First-principles data

r2SCAN+rVV10 predicts that titanium-doped ZrO2, monoclinic P21/c polymorph, 37.5% cation-site doping (stress-free, one quasi-random Zr20Ti12O64 cell) has a Born effective charge Z* of Ti (average) of 5.21 e, a Born effective charge Z* of Zr (average) of 5.44 e and a Born effective charge Z* of O (average) of -2.68 e.
r2SCAN+rVV10 gives Ti-alloyed polar Pca2₁ ZrO2 with Ti on 6.25% of cation sites ((001) film at +3% biaxial strain, one quasi-random Zr30Ti2O64 cell) a Born effective charge Z* of Ti (average) of 5.32 e, a Born effective charge Z* of Zr (average) of 5.40 e and a Born effective charge Z* of O (average) of -2.70 e.
r2SCAN+rVV10 gives tetragonal Hf0.5Zr0.5O2:Ti (P42/nmc, Ti at 18.8% of cations) (stress-free, one quasi-random Hf13Zr13Ti6O64 cell) (remark: the tetragonal cell is distorted, and is tetragonal only on average; the cell is held, and may deform if free) a Born effective charge Z* of Ti (average) of 5.31 e, a Born effective charge Z* of Hf (average) of 5.34 e, a Born effective charge Z* of Zr (average) of 5.39 e and a Born effective charge Z* of O (average) of -2.68 e.
r2SCAN+rVV10 gives titanium-doped HfO2, monoclinic P21/c polymorph, 18.8% cation-site doping (stress-free, one quasi-random Hf26Ti6O64 cell) a Born effective charge Z* of Ti (average) of 5.07 e, a Born effective charge Z* of Hf (average) of 5.22 e and a Born effective charge Z* of O (average) of -2.59 e.
r2SCAN+rVV10 predicts that wurtzite Al0.67Sc0.33N co-doped with Zn (2.08% of cation sites) and Ti (2.08% of cation sites) (stress-free, one quasi-random Al30Sc16TiZnN48 cell) has a mean Z*⊥(Ti), perpendicular to c of 3.47 e, an average cc component of the Born effective charge tensor of Ti of 4.20 e, a mean Z*⊥(N), perpendicular to c of -2.77 e and an average cc component of the Born effective charge tensor of N of -2.96 e.
r2SCAN+rVV10 predicts that tetragonal (P42/nmc) HfO2 with Ti on 6.25% of the cation sites (clamped to the polar phase's (001) plane at -2% biaxial strain, in its own lowest orientation, one quasi-random Hf30Ti2O64 cell) (remark: the tetragonal cell is distorted, and is tetragonal only on average) has a Born effective charge Z* of Ti (average) of 5.15 e, a Born effective charge Z* of Hf (average) of 5.23 e and a Born effective charge Z* of O (average) of -2.61 e.
r2SCAN+rVV10 predicts that monoclinic (P21/c) Hf0.5Zr0.5O2 with Ti on 6.25% of the cation sites (clamped to the polar phase's (111) plane at -1% biaxial strain, in its own lowest orientation, one quasi-random Hf15Zr15Ti2O64 cell) (remark: the monoclinic phase is strongly distorted) has a Born effective charge Z* of Ti (average) of 5.27 e, a Born effective charge Z* of Hf (average) of 5.24 e, a Born effective charge Z* of Zr (average) of 5.33 e and a Born effective charge Z* of O (average) of -2.64 e.